Computed values

[r²SCAN] Sc4SeTe5 (C2/m), P substituting for Se, 1 in 4: density of states within about 0.4 eV of the Fermi energy = 0.222 states/eV per atom
[HSE06] Ni3Sn-type Ti₃In, Na-on-Ti substitution, 16.7% Na: density of states within about 0.4 eV of the Fermi energy = 0.851 states/eV per atom
[r2SCAN+D3(BJ)] NbWSSe₃ (Pmn2₁, no. 31), Te-on-S substitution, 1 in 4: density of states within about 0.4 eV of the Fermi energy = 0.398 states/eV per atom
[r²SCAN] Hf₂RuRh (Fm-3m, no. 225): density of states within about 0.4 eV of the Fermi energy = 0.700 states/eV per atom
[PBEsol] TaRhCu₄ (F-43m, no. 216), Pd-on-Cu substitution, 6.25% Pd: density of states within about 0.4 eV of the Fermi energy = 0.462 states/eV per atom
[PBEsol+SOC] La₃IrO₇ (Cmcm, no. 63) (remark: doubtful): density of states within about 0.4 eV of the Fermi energy = 0.415 states/eV per atom, maximum atom-resolved spin moment = 0.543 μB, highest atom-resolved orbital moment mL in absolute value = 0.177 μB
[SG4] Zr₆CuTe₂ (P31m, no. 157): density of states within about 0.4 eV of the Fermi energy = 0.717 states/eV per atom
[PBEsol] Zr₅C₄N (C2/m, no. 12): density of states within about 0.4 eV of the Fermi energy = 0.185 states/eV per atom
[r²SCAN] Fe₂Co (P-3m1, no. 164): density of states within about 0.4 eV of the Fermi energy = 0.437 states/eV per atom, electron spin polarization in an energy window around EF = -41.64 %, Hill-averaged shear modulus GH = 102.1 GPa, VRH Young's modulus = 260.7 GPa, elastic modulus C11 = 355.2 GPa, elastic modulus C12 = 123.3 GPa
[PBEsol] CaTi₂O₄ (Cmcm, no. 63), Pd-on-Ti substitution, 1 in 12: density of states within about 0.4 eV of the Fermi energy = 0.363 states/eV per atom
[r²SCAN] Sn3Ge3Si (P1), neutral Ge-on-Sn antisite (site 1 of 6), 42-atom cell (remark: doubtful): density of states within about 0.4 eV of the Fermi energy = 0.069 states/eV per atom
[optB88-vdW] MgCuIn₄ (I4/mcm, no. 140): density of states within about 0.4 eV of the Fermi energy = 0.318 states/eV per atom